Calculated properties

When neutral antisite molybdenum on the niobium sublattice in NbMoSe$_{4}$ (space group P$\bar{6}$m2, #187) (24-atom cell) is calculated with PBE+D3(BJ) (remark: doubtful), the density of states within about 0.4 eV of the Fermi energy is 0.312 states/eV per atom.

We ran PBEsol on PbGeO3 (space group C2/m) and found that its a-axis length is 13.51 angstrom, its cell parameter along the b axis is 3.041 angstrom, its c-axis lattice parameter is 7.412 angstrom, its ρ$_{calc}$ is 7.904 g/cm3, its ⟨d$_{NN}$⟩ is 1.940 angstrom and its conventional unit-cell parameter β is 115.3 deg. Experimentally, PbGeO3 (phase not stated) has a density of 6.54 g/cm³ (single crystal).

We ran PBEsol on the (010) surface of Zr6CN5 (space group Cmmm) (20.6 Å film) and found that its ⟨d$_{NN}$⟩ is 2.247 angstrom, its film thickness t from the outermost nuclear positions is 18.37 angstrom and its minimum atomic pair distance r$_{min}$ is 2.126 angstrom.

We ran PBEsol on CdTiO$_{3}$ (space group R32, #155) and found that its ρ$_{calc}$ is 5.871 g/cm3, its ⟨d$_{NN}$⟩ is 2.008 angstrom, its a-axis length is 5.431 angstrom, its c-axis lattice parameter is 13.84 angstrom and its average distance from Ti to its 6 nearest neighbors is 1.979 angstrom. Measurements on CdTiO3 (perovskite type, Pnma) find a density of 6.33 g/cm³ (X-ray cell volume).

When a neutral zinc monovacancy in ZnGeO$_{3}$ ilmenite (40-atom cell, from the pure elements) is calculated with r²SCAN, the defect formation energy is 6.7 eV.

We ran MACE-MPA-0 (machine-learned potential) on the (110) surface of zircon-type HfSiO$_{4}$ (4.7 Å film) and found that its γ$_{surf}$ is 1.2 J/m^2.

When the (11-20) surface of LiScTe2 (space group R3m) (4.6 Å film) is calculated with PBE (remark: doubtful: it includes the strain energy of another functional's geometry), the γ$_{surf}$ is 0.1 J/m^2.

When the (010) surface of In2GaPAs2 (space group Cm) (8.3 Å film) is calculated with WC (remark: doubtful: it includes the strain energy of another functional's geometry), the γ$_{surf}$ is 0.6 J/m^2.

When Ru2Al3 (space group I4/mmm) is calculated with BLYP, the density of states within about 0.2 eV of the Fermi energy is 0.277 states/eV per atom.

When the (100) surface of Sc$_{2}$S$_{2}$Se (space group I$\bar{4}$m2, #119) (3.8 Å film) is calculated with LDA, the γ$_{surf}$ is 0.7 J/m^2.

We ran PBE on the (100) surface of ordered Si$_{1.5}$Ge$_{0.5}$C (space group I$\bar{4}$m2, #119) (6.5 Å film) (remark: doubtful: it includes the strain energy of another functional's geometry) and found that its γ$_{surf}$ is 1.2 J/m^2.

When the (11$\bar{2}$0) surface of wurtzite Si$_{0.5}$Ge$_{0.5}$ (9.9 Å film, hydrogen-capped) is calculated with MACE-MPA-0 (machine-learned potential), the E$_{surf}$ with the bulk solid and H$_{2}$ molecules as reference states is 0.160 J/m^2.